r²SCAN run on PtBe4Al in F-43m finished: formation energy = -0.47 eV per atom
r²SCAN run on ZrNbTc2(1 1 0) surface in Fm-3m finished: surface energy = 2.64 J/m²
r²SCAN run on Ce3NpO8 in R-3m (remark: the magnetic order is undecided) finished: largest atomic moment = 2.59 μB, magnetisation = 0.22 T, lead of parallel spins over the best other order = 0.0 meV per magnetic atom
r²SCAN run on LuBi3O6 in Ia-3 finished: theoretical band gap = 2.81 eV